DFT results

ordered Zr1.5Ti0.5Zn (P4/mmm, No. 123) was studied in r2SCAN, where its mean Bader charge on zirconium atoms equals 0.70 e, its mean Bader charge on titanium atoms equals 0.18 e and its mean Bader charge on zinc atoms equals -1.14 e.
Within r2SCAN, Th3Au2Si4 (C2/m) is found to have a perceptual lightness L* of 76, an a* of 4, a yellowness (b*) of 4 and a CIELAB chroma C* of 5.